{"compound": "monoclinic As2Se3", "space_group": "P21/c, no. 14", "system": "lead substitutional on arsenic (Pb_{As}) (site 2 of 2), 1 in 16", "method": "mTASK", "calculated widest gap near the Fermi level [eV]": 1.882, "calculated gap between filled and empty levels [eV]": 0.000, "measured": "undoped As2Se3 (P21/c): band gap 2.1 eV (crystalline)"}
{"compound": "monoclinic Ga2O3", "method": "PBEsol+U", "calculated widest gap near the Fermi level [eV]": 2.184, "calculated gap between filled and empty levels [eV]": 2.184, "measured": "band gap 4.9 eV (bulk)"}
{"compound": "Na2CdPbO4", "space_group": "P2/m", "system": "neutral Na vacancy (site 2 of 2), 32-atom cell", "method": "r2SCAN+rVV10", "calculated widest gap near the Fermi level [eV]": 0.972, "calculated gap between filled and empty levels [eV]": 0.000}
{"compound": "ordered In0.25Ga0.75As0.5Sb0.5", "space_group": "C2, no. 5", "system": "aluminum substitutional on indium (Al_{In}), 1 in 4", "method": "evGW@r2SCAN", "calculated widest gap near the Fermi level [eV]": 0.887, "calculated gap between filled and empty levels [eV]": 0.887}